Computed values

At the r2SCAN+rVV10 level, a free-standing (001) film of 6 cation layers cut from monoclinic (P21/c) ZrO2 (2×1 cell, bare, doped with 1 Y for Zr and 1 interstitial H per 54 Å² cell, dopants in the middle layers) (remark: not checked against measurements; the k-mesh can miss a band edge) shows a higher of the two faces' vacuum levels minus the valence band edge energy of 8.12 eV, an E_vac − E_VBM at the surface with the lower E_vac of 8.08 eV, an electron affinity referenced to the higher of the slab's two vacuum levels of 3.85 eV, an electron affinity Eea of the termination with the lower vacuum energy of 3.81 eV and a computed band gap (counting any surface states) of 4.27 eV. At the rev-vdW-DF2 level, the band of the symmetric B-Cl stretch of Cl bonded to B (mixed with the Si-B stretch of B bonded to two Cl and Si; the higher in wavenumber of 2 such; one mode per cell) at the reacting site after the step BCl3(g) → BCl2* + Cl* (at two bonded surface atoms (bare Si and bare Si)) on (110)-oriented silicon with hydrogen surface termination outside the reaction site (cell covering 1.3 square nanometres) (remark: not checked against measurements; the product may have lower forms) shows an IR intensity per cell from the dynamic dipole normal to the surface of 49 km/mol. According to r2SCAN+rVV10, an M-phase (P21/c) HfO2 (001) film with 2 layers of metal ions and vacuum on both sides (adsorbate density 2 H2O/26 Å² on each face) (remark: not checked against measurements; the bare film is only metastable; sensitive to the arrangement of H) has an ionization potential change ΔI compared with the bare slab (bulk valence band top to vacuum level, both faces averaged) of -1.12 eV. According to harmonic transition-state theory on RPBE//rev-vdW-DF2, the reaction WCp2* → W(Cp)* + (Cp)* on W(110) (remark: an adsorbate's ring lies on the surface, and has nearly left its metal) has a log10 k_fwd (s⁻¹) at 200 °C of 5.4, a log10 k_fwd (s⁻¹) at 300 °C of 6.8 and a log10 k_fwd (s⁻¹) at 400 °C of 7.8. At the r2SCAN+rVV10 level, polar o-phase (Pca21) Hf0.5Zr0.5O2(001) with RuAl(110) top and bottom contacts shorted together (8 cation planes thick, ordered alloy, CsCl-type RuAl strained to fit the film, abrupt single-domain model, polarization counted from cubic fluorite, with 1/2 O removed and 1/2 N added for each outermost cation at its top interface, polarized away from the top interface, planes counted from the interface that the polarization points away from) (remark: not checked against measurements) shows a Bader charge averaged over the cations in cation plane 7 of 2.66 e and a Bader charge averaged over the cations in cation plane 8 of 2.34 e. According to LAK on r2SCAN geometries, an O atom (bonded to 1 In, 1 Ga and 1 Zn; 2.81 Å from the defect) at an O vacancy (charge 0; the missing O was bonded to 2 In and 2 Zn; nearest metals Zn at 1.4 Å, In at 1.8 Å, Zn at 2.3 Å, In at 3.1 Å and Zn at 3.2 Å) in amorphous In-Ga-Zn oxide (In:Ga:Zn = 1:3:2) (remark: such values missed their lab check; a learned potential made the glass; the sign means little, as η is near 1) has a ¹⁷O quadrupolar coupling constant C_Q of 4.43 MHz. At the rev-vdW-DF2 level, atomic Mo adsorbed on Si-terminated Mo3Si(110) precovered with 5.9 Si per nm² (1.35 nm² of surface per periodic cell) (remark: the surface itself rearranges) shows a Bader charge on the adsorbate (net) of 0.13 e, a work function shift upon adsorption of -0.11 eV and an ω_max of the adsorbate (harmonic) of 230 cm-1. According to RPBE on rescaled rev-vdW-DF2 geometries, Nb substituting for one Ru atom at a depth of 2.1 Å in Al/Ru-terminated RuAl(110) (remark: the same calculation in rev-vdW-DF2 missed its lab check on pure metals) has an energy to replace one ruthenium atom with niobium using the elemental solids as reservoirs of -0.37 eV and an E_segr from a like site at 4.2 Å depth to this site (negative if exothermic) of -0.87 eV. At the HSE06-D3(BJ)//r2SCAN+rVV10 level, the reaction Cl* + H* → HCl(g) (recombinative desorption) at the two atoms of the upper terrace's last dimer (Si-Cl and Ge-H) on otherwise hydrogen-terminated Si(001) 2x1 surface with rebonded SB-type steps (cell cross-section 4.73 nm² parallel to the surface) (remark: not checked against measurements) shows a net reaction energy to the desorbed, separated products of 2.61 eV, a ΔE(ads. products), pre-desorption reaction energy of 2.31 eV and a desorption energy E_des (gaseous product) of 0.30 eV. At the PBEsol on HSE06 geometries level, Ca on Al's site next to Hf on Al's site in wurtzite AlN [P63mc] (charge +1, spin 1/2, about C1 symmetry, nucleus: N with 3 Al at 1.90 to 1.94 Å and 1 Ca at 2.19 Å, with the most spin) shows a ¹⁴N isotropic hyperfine coupling constant of 15.7 MHz, a ¹⁴N dipolar HFCC A_dip (A∥ = A_iso + 2A_dip) of 25.5 MHz, a ¹⁴N quadrupole coupling constant e²qQ/h of 3.15 MHz and a site spin magnetisation (Voronoi-cell integration) of 0.538 electrons. At the r2SCAN+rVV10 level, one H2 molecule in amorphous Na2Si2O5 (at one cell's lowest site, centred 2.47 Å from the nearest atom of the undisturbed glass, closest contact H to O 2.36 Å, at rest) (remark: a learned potential made the glass; bonds of the glass change) shows a highest harmonic vibrational wavenumber of the guest in the rigid glass of 4250 cm-1, a 2nd highest harmonic eigenfrequency of the guest with the glass immobilised of 630 cm-1, a 3rd highest harmonic normal-mode frequency of the gas species with the glass network fixed of 590 cm-1, an ω_harm of the guest (4th highest mode, fixed host) of 350 cm-1, an ω_harm of the guest (5th highest mode, fixed host) of 250 cm-1 and an ω_harm of the guest (6th highest mode, fixed host) of 180 cm-1. According to harmonic transition-state theory on RPBE//rev-vdW-DF2, the reaction RuCl2(CO)3* + AlH3* → RuCl(CO)3* + AlH3Cl* on Ru(0001) (remark: a ligand is bound by another atom than usual; the saddle has no imaginary mode on a rigid slab; the saddle is mainly another motion than the bond's breaking) has a base-10 logarithm of the per-site reverse rate constant in s⁻¹ at 300 °C and unit coverages of -3.0.